Simulation summary

Calculations on a neutral Al-on-Cu antisite (Al_{Cu}) (site 2 of 2) in tetragonal Cu3Al in P4/mmm, #123 (32-atom cell, Cu-rich growth conditions) with PET-OMat-S (machine-learned potential) yield a ΔEf of 0.73 eV.
With HSE06@PBE, we obtain for the (010) monoclinic Rb4PdPtC4 surface in C2/m, #12 (thickness t = 8.0 Å) a computed direct gap Eg,dir of 1.617 eV.
Calculations on an atomically thin sheet of rhombohedral B4N3P in R-3m, #166 (1-layer) with PBE+D3 (remark: doubtful) yield an EA of 2.72 eV.
Calculations on the (110) zinc-blende Sn0.5Ge0.5 surface (4.3 Å layer with hydrogen surface passivation) with AM05 (remark: doubtful) yield a computed band gap Eg of 0.00 eV.